Computed values

We ran DFT (LDA) on CSe2 (Pbcn) (at 4 GPa) (remark: doubtful: it includes the strain energy of another functional's geometry) and found that its ΔH relative to P42/mnm is -26.84 meV atom⁻¹.